| formula | system | theory | remark | log10 of the reactive sticking coefficient at 300 °C |
|---|---|---|---|---|
| splitting of IrCl(CO)₃* into IrCl(CO)₂* and CO* on the (111) face of iridium with preadsorbed zinc at 15.5 × 10¹⁴ cm⁻² | surface cell area 1.03 nm² | harmonic transition-state theory on RPBE//rev-vdW-DF2 | the barrier may be too high, as the path starts above the reactants' lowest state; the path may rise further; only an estimate, as no saddle converged; may be too fast, as any rise to the separated fragments isn't counted; further bonds break past the saddle | -11.4 |